crystal  space group  case  method  remark  result  observed
ZnSiN2  I-42d  +2% biaxial strain in the (110) plane  PBEsol  -  lowest optical phonon at the zone centre (negative if imaginary) 170.9 cm⁻¹  -
Ga4AlSb5  Imm2  +4.5% shear strain between [001] and [010]  r2SCAN  -  lowest optical phonon at the zone centre (negative if imaginary) 49.86 cm⁻¹  -
Ni2LiIO6  R3  -  r2SCAN  -  lowest optical phonon at the zone centre (negative if imaginary) 175.7 cm⁻¹  -
AuPtTi  I4mm  -  PBEsol  -  lowest optical phonon at the zone centre (negative if imaginary) 113.2 cm⁻¹  -
chalcopyrite SnMgP2  -  +1.2% [110] uniaxial strain  r2SCAN  -  lowest optical phonon at the zone centre (negative if imaginary) 91.19 cm⁻¹; mean electronic relative permittivity 8.134; long-wavelength refractive index (mean over directions) 2.852  -
PbTa2  I4/mmm  -  MACE-MPA-0 (machine-learned potential)  -  lowest optical phonon at the zone centre (negative if imaginary) 101.5 cm⁻¹  -
MgCl2 (magnesium chloride)  I-42d  -  r2SCAN  doubtful: it relaxed to a cell whose proportions differ from the given one's by over 8%  lowest optical phonon at the zone centre (negative if imaginary) 61.99 cm⁻¹; mean electronic relative permittivity 2.316; long-wavelength refractive index (mean over directions) 1.522; birefringence (extraordinary less ordinary index) 0.013  MgCl2 (chloromagnesite): refractive index 1.675 (at 589 nm, single tabulated index)
AgSc3Y2Se8  R3m  -  MACE-MPA-0 (machine-learned potential)  -  lowest optical phonon at the zone centre (negative if imaginary) 49.83 cm⁻¹  -
InBi3Se3Te3  R3m  -  PET-MAD-S 1.6+D3(BJ) (machine-learned potential)  -  lowest optical phonon at the zone centre (negative if imaginary) 17.40 cm⁻¹  -
PdSrAs  P63/mmc  -  PBEsol  -  lowest optical phonon at the zone centre (negative if imaginary) 62.64 cm⁻¹  -
ordered In0.4Ga0.6As  I-4m2  using the In2Ga3Sb5 cell parameters  r2SCAN  -  lowest optical phonon at the zone centre (negative if imaginary) 46.09 cm⁻¹  -
PtCa2N2  I4/mmm  -  PBEsol  -  lowest optical phonon at the zone centre (negative if imaginary) 153.8 cm⁻¹; resistivity from phonons at 300 K (in the basal plane) 60.42 μΩ cm; resistivity from phonons at 300 K (along c) 17.30 μΩ cm; electron-phonon coupling constant λ 0.245; electrons' mean free path at 300 K 5.659 nm  -